Simulation summary

* Al6MnRu5 [Immm, no. 71]: DFT-r2SCAN Ru–Al nearest-neighbor distance 2.51 Å, Mn–Al nearest-neighbor distance 2.68 Å
* CuFeZn6 [P4/mmm, no. 123]: DFT-r2SCAN Cu–Zn nearest-neighbor distance 2.64 Å, Zn–Zn nearest-neighbor distance 2.64 Å, Fe–Zn nearest-neighbor distance 2.65 Å